Calculated properties

## cubic indium monophosphide [#216], Cl substituting for P (Cl_P), neutral, off-site Cl, vacancy–interstitial-like, defect concentration 1×10²⁰ cm⁻³
r2SCAN + T-matrix and Boltzmann transport results
remark: this method missed its lab check; rough, as an atom is too loosely held to be harmonic
lattice contribution to the thermal conductivity at 200 K: 17.5 W/m-K
lattice contribution to the thermal conductivity at 400 K: 11.3 W/m-K
lattice contribution to the thermal conductivity at 600 K: 8.49 W/m-K

## ZnInGaO4 [R3m], Gd on Ga's site, ordered model, neutral, 1e20 defects/cm³, averaged over directions
HSE06 (partly with r2SCAN force constants) + T-matrix and Boltzmann transport results
remark: the same calculation in r2SCAN missed its lab check; the real, disordered material conducts heat much less well
lattice contribution to the thermal conductivity at 200 K: 31.7 W/m-K
lattice contribution to the thermal conductivity at 400 K: 14.5 W/m-K
lattice contribution to the thermal conductivity at 600 K: 9.49 W/m-K

## alpha-aluminium oxide [#167], Se substituting for O (Se_O), charge state +4, off-site Se (interstitial–vacancy-like), free-carrier scattering neglected, defect concentration 1×10²⁰ cm⁻³, directionally averaged
r2SCAN + T-matrix and Boltzmann transport results
remark: this method missed its lab check on dopants that give free carriers; the defect's scattering is probably a little low
lattice contribution to the thermal conductivity at 200 K: 34.9 W/m-K
lattice contribution to the thermal conductivity at 400 K: 17.9 W/m-K
lattice contribution to the thermal conductivity at 600 K: 13.0 W/m-K

## 4H-carborundum, Fe substituting for C (Fe_C), 4H stacking, cubic-like k site of C, charge +1, 1 unpaired electron, Fe relaxed away from the site like an interstitial beside a vacancy, free-carrier–phonon scattering omitted, defect density 1×10²⁰ cm⁻³, averaged over crystal directions
HSE06 (partly with r2SCAN force constants) + T-matrix and Boltzmann transport results
remark: the same calculation in r2SCAN missed its lab check on dopants that give free carriers; the defect's scattering is probably a little low; leaves out scattering by the defect's spin or reorientation; may not be converged in the phonon mesh; from a small supercell, whose images affect the defect strongly
lattice contribution to the thermal conductivity at 200 K: 255 W/m-K
lattice contribution to the thermal conductivity at 400 K: 116 W/m-K
lattice contribution to the thermal conductivity at 600 K: 81.4 W/m-K

## bixbyite In2O3 [Ia-3], B on In's site, C2-symmetric In site, charge +3, 1 unpaired electron, B relaxed off the site, no free-carrier scattering, 1e20 defects/cm³
r2SCAN + T-matrix and Boltzmann transport results
remark: this method missed its lab check on dopants that give free carriers; the defect's scattering is probably a little low; leaves out scattering by the defect's spin or reorientation
lattice contribution to the thermal conductivity at 200 K: 14.3 W/m-K
lattice contribution to the thermal conductivity at 400 K: 7.56 W/m-K
lattice contribution to the thermal conductivity at 600 K: 5.39 W/m-K

## α-Ga2O3 [R-3c], S on O's site, neutral, 1e20 defects/cm³, averaged over directions
r2SCAN + T-matrix and Boltzmann transport results
remark: this method missed its lab check
lattice contribution to the thermal conductivity at 200 K: 23.5 W/m-K
lattice contribution to the thermal conductivity at 400 K: 10.8 W/m-K
lattice contribution to the thermal conductivity at 600 K: 7.18 W/m-K

## monoclinic hafnium dioxide [#14], As substituting for O (As_O), 3-fold O site, q = +5, relaxed to an off-site As_i–V_O-like geometry, no phonon–carrier scattering, defect density 1e20 cm⁻³, isotropic average
r2SCAN + T-matrix and Boltzmann transport results
remark: this method missed its lab check on dopants that give free carriers; the defect's scattering is probably a little low; the host's anharmonic force constants fit less well than usual
lattice contribution to the thermal conductivity at 200 K: 11.3 W/m-K
lattice contribution to the thermal conductivity at 400 K: 6.81 W/m-K
lattice contribution to the thermal conductivity at 600 K: 5.07 W/m-K

## zinc-blende BP [F-43m], La on B's site, charge +1, 1 unpaired electron, La relaxed off the site, no free-carrier scattering, 1e20 defects/cm³
r2SCAN + T-matrix and Boltzmann transport results
remark: this method missed its lab check on dopants that give free carriers; leaves out scattering by the defect's spin or reorientation; rough, as its electronic state depends on the k-points; rough, as an atom is too loosely held to be harmonic
lattice contribution to the thermal conductivity at 200 K: 119 W/m-K
lattice contribution to the thermal conductivity at 400 K: 81.4 W/m-K
lattice contribution to the thermal conductivity at 600 K: 65.6 W/m-K

## α-gallium mononitride, Mn substituting for Ga (Mn_Ga), defect conc. 1E20/cm3, q = +2, 2 unpaired e⁻, directional avg., excl. free-carrier scattering
r2SCAN + T-matrix and Boltzmann transport results
remark: this method missed its lab check on dopants that give free carriers; the defect's scattering is probably a little low; leaves out scattering by the defect's spin or reorientation; the change in the bonds probably reaches beyond the atoms calculated
lattice contribution to the thermal conductivity at 200 K: 256 W/m-K
lattice contribution to the thermal conductivity at 400 K: 115 W/m-K
lattice contribution to the thermal conductivity at 600 K: 77.3 W/m-K

## zinc-blende gallium monoarsenide [#216], interstitial B (B_i), net charge -1 per defect, number density 1 x 10^20/cm^3, scattering by free charge carriers excluded
r2SCAN + T-matrix and Boltzmann transport results
remark: this method missed its lab check on dopants that give free carriers; the defect's scattering is probably a little low
lattice contribution to the thermal conductivity at 200 K: 20.2 W/m-K
lattice contribution to the thermal conductivity at 400 K: 12.8 W/m-K
lattice contribution to the thermal conductivity at 600 K: 9.64 W/m-K

## zinc-blende gallium monophosphide [#216], Cl substituting for P (Cl_P), charge q = 0, with off-site relaxation of Cl, n_def = 1×10²⁰ cm⁻³
PBEsol (partly with r2SCAN force constants) + T-matrix and Boltzmann transport results
remark: the same calculation in r2SCAN missed its lab check; rough, as an atom is too loosely held to be harmonic
lattice contribution to the thermal conductivity at 200 K: 30.9 W/m-K
lattice contribution to the thermal conductivity at 400 K: 18.6 W/m-K
lattice contribution to the thermal conductivity at 600 K: 13.9 W/m-K

## zinc-blende InAs [F-43m], H on As's site, neutral, H relaxed off the site, like an interstitial beside a vacancy, 1e20 defects/cm³
PBEsol (partly with r2SCAN force constants) + T-matrix and Boltzmann transport results
remark: the same calculation in r2SCAN missed its lab check; from a small supercell, whose images affect the defect strongly; the host's gap nearly or wholly closes in this functional; rough, as a distortion around the defect is nearly unstable
lattice contribution to the thermal conductivity at 200 K: 11.4 W/m-K
lattice contribution to the thermal conductivity at 400 K: 6.78 W/m-K
lattice contribution to the thermal conductivity at 600 K: 4.84 W/m-K

## B3 aluminium antimonide, interstitial Fe (Fe_i), charge state +1, 3 unpaired electrons, free-carrier scattering neglected, defect concentration 1 × 10²⁰ cm⁻³
PBEsol (partly with r2SCAN force constants) + T-matrix and Boltzmann transport results
remark: the same calculation in r2SCAN missed its lab check on dopants that give free carriers; the defect's scattering is probably a little low; leaves out scattering by the defect's spin or reorientation; sensitive to a small gap between the defect's levels
lattice contribution to the thermal conductivity at 200 K: 31.6 W/m-K
lattice contribution to the thermal conductivity at 400 K: 17.5 W/m-K
lattice contribution to the thermal conductivity at 600 K: 12.0 W/m-K

## zinc-blende GeSi [#216], Ir substituting for Si (Ir_Si), modeled as ordered, q = +1 defects at 1E20/cm³, no phonon scattering by electrons or holes
PBEsol (partly with r2SCAN force constants) + T-matrix and Boltzmann transport results
remark: the same calculation in r2SCAN missed its lab check on dopants that give free carriers; from a small supercell, whose images affect the defect strongly; the real, disordered material conducts heat much less well
lattice contribution to the thermal conductivity at 200 K: 48.1 W/m-K
lattice contribution to the thermal conductivity at 400 K: 29.3 W/m-K
lattice contribution to the thermal conductivity at 600 K: 21.9 W/m-K

## cubic boron monoarsenide, Ti substituting for B (Ti_B), 1 × 10²⁰ defects per cm³ in the -1 charge state, 2 unpaired spins each, titanium displaced to an interstitial-like position next to its vacated site, excluding scattering by free carriers
r2SCAN + T-matrix and Boltzmann transport results
remark: this method missed its lab check on dopants that give free carriers; leaves out scattering by the defect's spin or reorientation
lattice contribution to the thermal conductivity at 200 K: 136 W/m-K
lattice contribution to the thermal conductivity at 400 K: 73.9 W/m-K
lattice contribution to the thermal conductivity at 600 K: 56.3 W/m-K

## β-trisilicon tetranitride, Rh substituting for Si (Rh_Si), q = +1, defect density 1×10²⁰ cm⁻³, without phonon-carrier scattering, orientational average
PBEsol (partly with r2SCAN force constants) + T-matrix and Boltzmann transport results
remark: the same calculation in r2SCAN missed its lab check on dopants that give free carriers; the defect's scattering is probably a little low; may not be converged in the phonon mesh; this method makes the pure crystal's conductivity far too high
lattice contribution to the thermal conductivity at 200 K: 67.3 W/m-K
lattice contribution to the thermal conductivity at 400 K: 43.3 W/m-K
lattice contribution to the thermal conductivity at 600 K: 32.7 W/m-K